Computed values

r2SCAN+D3(BJ)-ATM predicts that rhombohedral In₃GaTe₆ (R3) has a density of states within about 0.2 eV of the Fermi level of 0.137 states/eV per atom.
SOGGA gives rhombohedral Sc₂SeP (R3̄m) a volume of 18.8 Å³/atom.
HSE06 gives hexagonal LaInO₃ (P6₃/mmc) (pressure: 16 GPa) a calculated band gap of 4.04 eV.
PBEsol predicts that Cs2PuBr5Cl (Cm) has a shear modulus (Hill average) of 4.95 GPa, a Young's modulus (Hill average) of 12.98 GPa, a highest zone-centre vibration of the computed cell of 261.7 cm⁻¹, a largest spin moment on one atom of 4.030 μB, an energy of mixing from Cs2PuCl6 and Cs2PuBr6 in the P-3m1 structure of 1.523 meV/atom and a Poisson's ratio (Hill average) of 0.312.
r2SCAN gives orthorhombic Sc₂Ni₂Ge (Immm) (ε_biax = +3% in the (010) plane, all other strains zero) a lowest optical phonon at the zone centre (negative if imaginary) of 114.0 cm⁻¹.
optB86b-vdW+SOC predicts that orthorhombic Sr₄BiMoH₄ (Cmmm) has a density of states within about 0.4 eV of the Fermi level of 0.351 states/eV per atom, a largest spin moment on one atom of 3.680 μB and a largest orbital moment on one atom, in size of 0.026 μB.
r2SCAN gives tetragonal Cu₂HgSiS₄ (I4̄2m) an electron effective mass of 0.18 m_e.
WC predicts that BeZnS2 (P-4m2) has a hole mass (harmonic mean over directions) of 0.435 m_e.
r2SCAN predicts that orthorhombic Pd₃Pt₂AuIn₆ (Immm) has a density of states within about 0.4 eV of the Fermi level of 0.303 states/eV per atom and a highest zone-centre vibration of the computed cell of 163.2 cm⁻¹.
PET-MAD-S 1.6 (machine-learned potential) gives rhombohedral YPdAu₄ (R3m) a bulk modulus of 132 GPa.
PBEsol predicts that Hf3Rh2Cu (P4/mmm) has a volume of 16.7 Å³/atom.
r2SCAN predicts that tetragonal Lu₂PdAg (P4/mmm) has a density of states within about 0.2 eV of the Fermi level of 0.611 states/eV per atom, a shear modulus (Hill average) of 35.83 GPa, a Young's modulus (Hill average) of 95.19 GPa, an elastic constant C11 of 143.6 GPa, an elastic constant C12 of 66.40 GPa and an elastic constant C13 of 73.07 GPa.
PBEsol gives trigonal Ga₈P₄As₃Sb (P3m1) an elastic constant C44 of 34.52 GPa, a Poisson's ratio (Hill average) of 0.250, a Vickers hardness (empirical estimate) of 6.499 GPa, a longitudinal speed of sound in a polycrystal of 5.165 km/s, a transverse speed of sound in a polycrystal of 2.981 km/s and an elastic Debye temperature of 351.5 K.
PET-OMAD-S+D3(BJ) (machine-learned potential) predicts that β-PtO₂ (-1.5% uniaxial strain parallel to [001]) has an energy relative to the unstrained cell of 2.483 meV/atom and a uniaxial stress, positive in tension of -5.116 GPa.
PBEsol gives orthorhombic Zr₂V₂CN₃ (Cmmm) a volume of 10.5 Å³/atom.
HSE06 gives cubic Sc₄Pd₃PtBi₄ (P4̄3m) a volume of 22.5 Å³/atom.
HSE06 predicts that tetragonal LaGa₂Sb (P4/mmm) has a bulk modulus of 59 GPa.
PET-OMat-S+D3(BJ) (machine-learned potential) gives monoclinic LiCuGa₂Se₂S₂ (C2) (ε_biax = +2.4% in the (010) plane, all other strains zero) a lowest optical phonon at the zone centre (negative if imaginary) of 72.17 cm⁻¹.
r2SCAN+rVV10 predicts that hexagonal Fe₆BSi₂ (P6̄2m) has a volume of 10.6 Å³/atom.
r2SCAN gives Pd2Zn3 (R-3m) a volume of 14.0 Å³/atom.
HSE06 gives rhombohedral La₂Sc₃In₂N₇ (R3m) (constrained to the Y₂Sc₃In₂N₇ lattice) a calculated band gap of 1.21 eV.
PET-MAD-S 1.6+D3(BJ) (machine-learned potential) predicts that AlSiP (P3m1) (-4.5% biaxial strain in the (0001) plane) has a volume of 18.9 Å³/atom.
SevenNet-0 (machine-learned potential) predicts that tetragonal La₂GaNiB₂N₂ (P4̄m2) has a formation energy of -0.99 eV/atom.
r2SCAN gives Be2SnGeSb2As2 (C2) a lowest optical phonon at the zone centre (negative if imaginary) of 75.32 cm⁻¹.